compound, functional, remark, relative total energy (Cmmm phase taken as zero) [meV per atom]
beta-U3O8, hybrid DFT (HSE06), doubtful: it includes the strain energy of another functional's geometry, -15.52